Simulation summary

Formula & Space group & Case & Theory & Remark & Result \\
\hline
hafnon (hafnium silicate) & - & Pd_Si center, in the growth that favours it most, with chemical potentials relative to the elements of -0.08 eV for Pd and -7.1 eV for Si & r2SCAN with HSE06 band edges & not converged with the cell's size; not checked against measurements & midgap formation energy 3.21 eV \\
MgSe8Zn7 & F-43m & Cu_i center, an ordered alloy, with the pure elements as reservoirs & rev-vdW-DF2 with HSE06 band edges & a lower state may be missing; not checked against measurements & midgap formation energy 1.26 eV; favoured charge state with the Fermi energy at the middle of the band gap 1 e \\
wurtzite cadmium selenide & - & Li_i center, with the pure elements as reservoirs & rev-vdW-DF2 with HSE06 band edges & a lower state may be missing; not checked against measurements & midgap formation energy -1.49 eV; favoured charge state with the Fermi energy at the middle of the band gap 1 e \\
lead zirconate & Pbam & Li_i center, with the pure elements as reservoirs & rev-vdW-DF2 with HSE06 band edges & a lower state may be missing; not checked against measurements & midgap formation energy -1.26 eV; favoured charge state with the Fermi energy at the middle of the band gap 1 e \\
luzonite AlAs4Ga3 & - & Cu_Al center, an ordered alloy, with the pure elements as reservoirs & HSE06 & not checked against measurements & midgap formation energy 1.99 eV; favoured charge state with the Fermi energy at the middle of the band gap -2 e; E_f(q = 0, EF = E_VBM) 2.67 eV; E_f(q = -1, EF = E_VBM) 2.94 eV; E_f(q = -2, EF = E_VBM) 3.66 eV \\
rhombohedral indium monoselenide & - & Au_i center, with the pure elements as reservoirs & rev-vdW-DF2 with HSE06 band edges & a lower state may be missing; not checked against measurements & midgap formation energy 1.29 eV; favoured charge state with the Fermi energy at the middle of the band gap 1 e \\
AlInP2 & P-4m2 & Y_Al center, with the pure elements as reservoirs & r2SCAN with HSE06 band edges & not checked against measurements & midgap formation energy -0.51 eV; favoured charge state with the Fermi energy at the middle of the band gap 0.00 e \\
fluorite ceria & - & B_O center, with the pure elements as reservoirs & rev-vdW-DF2 with HSE06 band edges & an unsure finite-size correction; not checked against measurements & midgap formation energy -0.03 eV; favoured charge state with the Fermi energy at the middle of the band gap 5 e \\
AlGaSb2 & P-4m2 & H_Sb center, an ordered alloy, with the pure elements as reservoirs & r2SCAN+rVV10 with HSE06 band edges & not checked against measurements & midgap formation energy 2.95 eV; favoured charge state with the Fermi energy at the middle of the band gap 0.00 e \\
zinc-blende ZnS & F-43m & N on S's site, with the pure elements as reservoirs & r2SCAN with HSE06 band edges & not checked against measurements & midgap formation energy 2.57 eV; favoured charge state with the Fermi energy at the middle of the band gap -1 e \\
monoclinic arsenic triselenide & P2_1/c & I_Se center, on the 4e site with 2 As neighbours at a mean 2.43 Å, with the pure elements as reservoirs & rev-vdW-DF2 with HSE06 band edges & not checked against measurements & midgap formation energy 0.63 eV; favoured charge state with the Fermi energy at the middle of the band gap 1 e \\
Ge4S3Se & P-1 & Ru_i center, an ordered alloy, with the pure elements as reservoirs & r2SCAN+rVV10 with HSE06 band edges & a lower state may be missing; not checked against measurements & midgap formation energy 1.27 eV; favoured charge state with the Fermi energy at the middle of the band gap 0.00 e \\
tellurantimony (antimony telluride) & - & Ba_Sb center, with the pure elements as reservoirs & HSE06 & an unsure finite-size correction; not checked against measurements & midgap formation energy -3.07 eV; favoured charge state with the Fermi energy at the middle of the band gap -1 e; E_f(q = -1, EF = E_VBM) -2.83 eV \\
AlAs8Ga7 & F-43m & Au_i center, an ordered alloy, with the pure elements as reservoirs & HSE06 & a lower state may be missing; not checked against measurements & midgap formation energy 2.45 eV; favoured charge state with the Fermi energy at the middle of the band gap 1 e; E_f(q = +1, EF = E_VBM) 1.71 eV; E_f(q = -1, EF = E_VBM) 4.20 eV \\
greenockite (cadmium sulfide) & - & K_i center, with the pure elements as reservoirs & HSE06 & a lower state may be missing; not checked against measurements & midgap formation energy -0.35 eV; favoured charge state with the Fermi energy at the middle of the band gap 1 e; E_f(q = +1, EF = E_VBM) -1.47 eV \\
galena (lead sulfide) & - & Co_Pb center, with the pure elements as reservoirs & r2SCAN+rVV10 with HSE06 band edges & not checked against measurements & midgap formation energy 1.42 eV; favoured charge state with the Fermi energy at the middle of the band gap 0.00 e \\
AlGa3P4 & P-43m & Ir_Ga center, an ordered alloy, with the pure elements as reservoirs & r2SCAN with HSE06 band edges & a lower state may be missing; not checked against measurements & midgap formation energy 2.02 eV; favoured charge state with the Fermi energy at the middle of the band gap 0.00 e \\
ferroelectric LiTaO3 & R3c & B on Li's site, with the pure elements as reservoirs & HSE06 & not checked against measurements & midgap formation energy 0.09 eV \\
2H-molybdenum diselenide & - & Au_Mo center, with the pure elements as reservoirs & HSE06 & a hybrid suits this metal reservoir poorly; not checked against measurements & midgap formation energy 5.81 eV; favoured charge state with the Fermi energy at the middle of the band gap -1 e; E_f(q = +1, EF = E_VBM) 5.65 eV; E_f(q = 0, EF = E_VBM) 5.88 eV; E_f(q = -1, EF = E_VBM) 6.51 eV \\
Al7GaN8 & Cm & Ir_Al center, an ordered alloy, on the 4b site with 4 N neighbours at a mean 1.89 Å, with the pure elements as reservoirs & r2SCAN with HSE06 band edges & not checked against measurements & midgap formation energy 7.79 eV; favoured charge state with the Fermi energy at the middle of the band gap 0.00 e \\
c-boron nitride & - & Ca_B center, with the pure elements as reservoirs & HSE06 & not converged with the cell's size; not checked against measurements & midgap formation energy 10.27 eV; favoured charge state with the Fermi energy at the middle of the band gap -1 e; E_f(q = 0, EF = E_VBM) 11.73 eV; E_f(q = -1, EF = E_VBM) 13.17 eV \\
1T-HfS2 & P-3m1 & Cu on Hf's site, with the pure elements as reservoirs & HSE06 & a lower state may be missing; a hybrid suits this metal reservoir poorly; not checked against measurements & midgap formation energy 6.49 eV; favoured charge state with the Fermi energy at the middle of the band gap -2 e; E_f(q = -2, EF = E_VBM) 8.35 eV; E_f(q = -3, EF = E_VBM) 10.02 eV \\
orthorhombic Sb2Se3 & Pnma & interstitial H, with the pure elements as reservoirs & HSE06 & a lower state may be missing; not checked against measurements & midgap formation energy 0.34 eV; favoured charge state with the Fermi energy at the middle of the band gap 1 e; E_f(q = +1, EF = E_VBM) -0.38 eV; E_f(q = -1, EF = E_VBM) 1.69 eV \\
HfZrO4 & P-1 & Mn on Hf's site, an ordered alloy, with the pure elements as reservoirs & HSE06 & a hybrid suits this metal reservoir poorly; not checked against measurements & midgap formation energy 5.88 eV; favoured charge state with the Fermi energy at the middle of the band gap -1 e; E_f(q = +3, EF = E_VBM) 4.79 eV; E_f(q = 0, EF = E_VBM) 6.72 eV; E_f(q = -1, EF = E_VBM) 8.60 eV; E_f(q = -2, EF = E_VBM) 11.40 eV \\